At the DFT (r2SCAN) level, TiTaW<sub>3</sub> (space group No. 8) shows a Re(ε) at 633 nm of -1.4 and a dielectric loss factor ε″ at 633 nm wavelength of 24.

At the DFT (r2SCAN) level, Lu<sub>2</sub>Rh<sub>3</sub>Cd (space group No. 164) shows a Cd 4d orbital occupancy per atom of 9.9 and a centre of gravity of the occupied Cd 4d states with respect to the Fermi energy of -8.77 eV.

According to DFT (r2SCAN), KF<sub>3</sub> (space group No. 19) has a m<sub>e</sub>* (DOS) of 39 m0, an effective density of states in the conduction band at 300 K of 6.1e+21 cm^-3, an energy difference between the first and second conduction bands of 0.00 eV, a hole mass of 17 m0, a valence band DOS mass of 11 m0 and a hole effective density of states (Nv) at 300 K of 9.7e+20 cm^-3.

According to r2SCAN+U, Ag<sub>2</sub>MnF<sub>6</sub> (space group No. 12) has a magnetisation μ<sub>0M</sub> of 0.29 T.